- ReW3SSe7 (P1), Sc at the W position (next to 2 S and 4 Se), 1 in every 6 substituted: optB88-vdW (remark: doubtful: it includes the strain energy of another functional's geometry) energy of substitution -1.28 eV
- BaSiP2O8 (C2/m), As at the P position, 1 in every 8 substituted: r2SCAN+D3(BJ) energy of substitution 4.26 eV
- CuPdPt2Sc4 (R-3m), Ag at the Pt position, 1 in every 8 substituted: PBEsol energy of substitution 1.97 eV
- La2Pt3SnSi4 (C222), Ga substituting for Si (site 2 of 3), 1 in 12: PBEsol energy of substitution 0.38 eV
- Fe4CoB2Si (Fmmm), Ga substituting for B, 1 in 8: HSE06 (remark: doubtful: it includes the strain energy of another functional's geometry) energy of substitution 1.09 eV
- ZrScP2 (P4/mmm), As at the P position (next to 2 Sc and 4 Zr), 1 in every 16 substituted: PET-OMAD-S (machine-learned potential) energy of substitution 0.48 eV
- C15 V2Ta (Fd-3m), Ca at the Ta position, 1 in every 8 substituted: TM energy of substitution 4.19 eV
- AlYGeO5 (Pbam), N at the O position (next to 2 Ge), 1 in every 20 substituted: N12 (remark: doubtful: it includes the strain energy of another functional's geometry) energy of substitution 5.37 eV
- Sn2TiZrS8 (P2/m), As at the S position (next to 2 Sn and 1 Zr), 1 in every 16 substituted: HSE06+D3(BJ) energy of substitution 2.61 eV
- Ca2Al2O5 (Ima2), Sr substituting for Ca, 1 in 8: SCAN+rVV10 (remark: doubtful: it includes the strain energy of another functional's geometry) energy of substitution 0.55 eV
- Cu3Au-type InPt3, Zn at the Pt position, 1 in every 24 substituted: SevenNet-l3i5 (machine-learned potential) energy of substitution -0.55 eV
- MgHfZn2 (Fm-3m), Au substituting for Zn, 1 in 16: r2SCAN+SOC energy of substitution -1.09 eV